DFT results

BaSrNF (space group R3m, No. 160), valence-band holes
functional: r2SCAN + SOC
remark: The holes are so heavy that they may hop rather than move in bands, which the calculation assumes
Seebeck coefficient at 600 K (doping 1e+18 per cm³): 904 μV/K
Seebeck coefficient at 600 K (doping 1e+19 per cm³): 706 μV/K
Seebeck coefficient at 600 K (doping 1e+20 per cm³): 507 μV/K
Seebeck coefficient at 600 K (doping 1e+21 per cm³): 309 μV/K

Fe3(BO3)F3 (space group P63/m, No. 176)
functional: r2SCAN+U
mean phonon frequency (Fe): 207 cm-1
mean phonon frequency (B): 884 cm-1
mean phonon frequency (O): 486 cm-1
mean phonon frequency (F): 291 cm-1

SrZr4(AsO4)6 (space group R-3, No. 148)
functional: r²SCAN
highest mode slope: 1.1 cm-1/GPa
highest mode Gruneisen parameter: 0.05
bulk modulus: 45 GPa

Ga2MoO4(SeO3)2 (space group Pnma, No. 62)
functional: r²SCAN
formation energy: -1.57 eV per atom